{"compound": "unsupported 8-cation-layer ZrO2 (011) slab cleaved from the monoclinic P21/c phase", "system": "each face with 1 extra O in peroxide form per 38 Å² surface cell", "method": "r²SCAN+rVV10", "remark": "not checked against measurements", "cation layer 1–2 spacing (surface layer = 1, avg. of both sides) [Å]": 1.403, "cation layer 2–3 spacing (surface layer = 1, avg. of both sides) [Å]": 2.190, "cation layer 3–4 spacing (surface layer = 1, avg. of both sides) [Å]": 1.544, "cation layer 4–5 spacing (surface layer = 1, avg. of both sides) [Å]": 2.151}
{"compound": "unsupported 6-cation-layer HfO2 (001) slab cleaved from the monoclinic P21/c phase", "system": "1×2 in-plane supercell, unpassivated", "method": "r²SCAN+rVV10", "remark": "not checked against measurements", "cation layer 1–2 spacing (surface layer = 1, avg. of both sides) [Å]": 2.610, "cation layer 2–3 spacing (surface layer = 1, avg. of both sides) [Å]": 2.614, "cation layer 3–4 spacing (surface layer = 1, avg. of both sides) [Å]": 2.614}